## wurtzite GaN (P6_3mc, hexagonal), lithium–silicon defect pair (Li_Ga–Si_Ga), charge 0, spin 1/2, about Cs symmetry, nucleus: Ga with 4 N at 1.93 to 1.95 Å, 1.94 Å from the atom with the most spin
DD-PBE0 on HSE06 geometries results
quadrupole coupling eQVzz/h of ⁶⁹Ga: 13.7 MHz
net spin on the atom (in its Voronoi cell): -0.004 electrons